{"formula": "monoclinic BiSn4PTe4", "sg": "Cm, no. 8", "case": "temperature: 300", "xc": "PET-OMat, anharmonic (SCPH), on a structure that the potential relaxed and DFT didn't", "lowest static frequency in the superlattice at 300 K by SCPH in a learned potential [cm⁻¹]": 22, "static frequency of the softest mode that doubles the cell at 300 K by SCPH in a learned potential [cm⁻¹]": 22, "static frequency of the lowest optical mode at Γ, if it's polar, at 300 K by SCPH in a learned potential [cm⁻¹]": 33, "anharmonicity σ, with zero-point motion, at 300 K by SCPH in a learned potential": 0.38, "vibrational free energy at 300 K by SCPH in a learned potential [meV per atom]": -77.3, "temperature from which it is stable by SCPH in a learned potential [K]": 0.0}
{"formula": "InSn3Sb", "sg": "Imm2", "xc": "r2SCAN+rVV10", "net magnetic moment [μB/atom]": 0.0}
{"formula": "Pd2ZrS4", "sg": "I41/a", "xc": "r2SCAN meta-GGA", "net magnetic moment [μB/atom]": 0.0}
{"formula": "HgGaAlSiAs4", "sg": "P222", "case": "(100) surface", "xc": "r2SCAN meta-GGA", "remark": "may be polar", "surface energy [J/m2]": 0.7}
{"formula": "TaReB4", "sg": "P-6m2", "xc": "r2SCAN, with independent particles", "film's extinction coefficient k at 193 nm": 2.04, "film's refractive index n at 193 nm": 1.94, "thickness for an optical density of 3 at 193 nm [nm]": 52}
{"formula": "monoclinic Na4Tl4Al6Si6O24BrF", "sg": "P2, no. 3", "xc": "HSE06 hybrid DFT", "lattice thermal conductivity along a at 300 K by the Boltzmann equation in HSE06 [W/(m K)]": 1.02, "lattice thermal conductivity along b at 300 K by the Boltzmann equation in HSE06 [W/(m K)]": 1.00, "lattice thermal conductivity along c at 300 K by the Boltzmann equation in HSE06 [W/(m K)]": 1.01, "free path beyond which half of the heat is carried at 300 K by the Boltzmann equation in HSE06 [nm]": 1.3, "mean lattice thermal conductivity with one isotope of each element at 300 K by the Boltzmann equation in HSE06 [W/(m K)]": 1.01, "share of the heat-carrying phonons' scattering that is by four-phonon collisions at 300 K by the Boltzmann equation in HSE06 [%]": 18.5}
{"formula": "Pt2Ag", "sg": "P-3m1", "case": "(0001) surface", "xc": "r2SCAN+rVV10", "surface energy [J/m2]": 1.6}
{"formula": "fersmite (CaNb2O6)", "xc": "HSE06 hybrid DFT", "theoretical least direct gap [eV]": 5.43, "theoretical band gap with spin-orbit coupling [eV]": 5.33}
{"formula": "cubic Co-Al compound Co9Al7(111)", "sg": "Pm-3m, no. 221", "xc": "r2SCAN meta-GGA", "surface energy [J/m2]": 2.6}
{"formula": "monoclinic rubidium hafnium oxide Rb2HfO3(210)", "sg": "P2_1, no. 4", "xc": "r2SCAN meta-GGA", "remark": "may be polar", "surface energy [J/m2]": 0.7}
{"formula": "BiSbPo", "sg": "P3m1", "xc": "r2SCAN+rVV10", "bulk modulus [GPa]": 37}
{"formula": "tetragonal ordered GaSb0.5P0.5", "sg": "I-42d, no. 122", "xc": "HSE06 hybrid DFT", "theoretical band gap [eV]": 1.6}
{"formula": "orthorhombic copper indium oxide Cu2In2O5", "sg": "Pna2_1, no. 33", "xc": "r2SCAN+U with independent particles and r2SCAN+U's gap", "spread of the onset of absorption between polarisations [eV]": 0.13, "electronic permittivity by independent particles": 4.92, "absorption coefficient at 589 nm [per μm]": 1.02, "limiting solar efficiency of a film 30 nm thick [%]": 3.9}
{"formula": "rhombohedral silver copper tantalum telluride Ag3Cu3Ta2Te8", "sg": "R3m, no. 160", "case": "temperature: 300", "xc": "r2SCAN meta-GGA", "lattice thermal conductivity in its best direction at 300 K by the Boltzmann equation in r2SCAN [W/(m K)]": 1.77, "mean lattice thermal conductivity with one isotope of each element at 300 K by the Boltzmann equation in r2SCAN [W/(m K)]": 1.78, "share of the heat-carrying phonons' scattering that is by four-phonon collisions at 300 K by the Boltzmann equation in r2SCAN [%]": 12.9, "free path beyond which half of the heat is carried at 300 K by the Boltzmann equation in r2SCAN [nm]": 83.6, "lattice thermal conductivity along a at 300 K by the Boltzmann equation in r2SCAN [W/(m K)]": 1.77, "lattice thermal conductivity along b at 300 K by the Boltzmann equation in r2SCAN [W/(m K)]": 1.77}
{"formula": "hexagonal yttrium scandium titanium boride YSc2Ti3B12", "sg": "P6/mmm, no. 191", "xc": "r2SCAN meta-GGA", "formation energy [eV/atom]": -0.9}
{"formula": "ZnAs2", "sg": "P41212", "case": "temperature: 600, bands: hse06, carriers: electrons, doping: 19", "xc": "strained cells' stresses (r2SCAN+rVV10)", "longitudinal modulus, as AMSET was given it [GPa]": 112}